Calculated properties

ZrFe6Ga6 in Immm / r2SCAN (remark: metallic, and in good metals electrons carry most of the heat) / bulk over shear modulus: 1.76 / longitudinal sound speed: 5.57 km/s / transverse sound speed: 3.17 km/s / mean sound speed: 3.52 km/s / Debye temperature: 436 K / minimum lattice thermal conductivity: 1.1 W/(m K)
cubic VNi3S4 in P-43m, no. 215 / r2SCAN / shear modulus: 26.0 GPa / Young's modulus: 67.0 GPa / Poisson ratio: 0.29 / density: 4.10 g/cm³ / hydrostatic bulk modulus: 53.2 GPa / universal anisotropy index: 1.0
Ba2MgBi3 in Pnma / r2SCAN+rVV10 / states at the Fermi level: 0.34 per eV per atom
trigonal Ra3TeSe2 in P-3m1, no. 164 / r2SCAN+rVV10 / electron mass (in the ab plane): 0.42 m_e / electron mass (along c): 0.43 m_e
monoclinic Fe2Ca2N3 in C2/m, no. 12 / r2SCAN / net magnetic moment: 0.00 μB per atom
alpha-AlCe3 / r2SCAN / plasma frequency: 1.86 eV / rms Fermi velocity: 1.45 ×10⁵ m/s / resistivity times mean free path: 22.7 ×10⁻¹⁶ Ω m² / lowest plasma frequency: 1.20 eV / highest plasma frequency: 2.12 eV / resistivity times mean free path along best axis: 18.2 ×10⁻¹⁶ Ω m²
tetragonal Bi3Ca4Sr2F2 in I4/mmm, no. 139 / r2SCAN+rVV10 / interband ε2 (3 eV): 7.8 / interband ε2 (5 eV): 9.1
tetragonal PtPd2Ni in P4/mmm, no. 123 / r2SCAN / theoretical band gap with spin-orbit coupling: 0.00 eV
Sc5Co2PtIn2 in P4/mbm / r2SCAN / site moments (Co): 0.77 μB
CuZn4 in I4/m / r2SCAN / colour CIELAB (L*): 91 / colour CIELAB (a*): -1 / colour CIELAB (b*): 0.00 / colour CIELAB (C*): 1
tetragonal AuRh2Ti2 in P4/mbm, no. 127 / r2SCAN / interband ε2 (3 eV): 20 / interband ε2 (5 eV): 12
triclinic C4H6Cl2N2OV in P-1, no. 2 / r2SCAN+rVV10 / energy above hull: 262 meV/atom / cohesive energy: 4.58 eV/atom / density: 1.81 g/cm³
InCrSbO6 in P42nm / HSE06 / theoretical least direct gap: 2.11 eV / theoretical band gap with spin-orbit coupling: 2.11 eV
rhombohedral AlV3Zr2 in R-3m, no. 166 / r2SCAN / shear modulus: 48.5 GPa / Young's modulus: 126 GPa / Poisson ratio: 0.30 / density: 5.74 g/cm³ / hydrostatic bulk modulus: 103 GPa / universal anisotropy index: 0.46
cubic InPtSr6Ba2 in Fm-3m, no. 225 / r2SCAN / magnetisation: 0.008 T / spin polarisation at Fermi level: -43 %
triclinic Rb2AgBF6 in P1, no. 1 / r2SCAN / volume: 17.1 Å³ per atom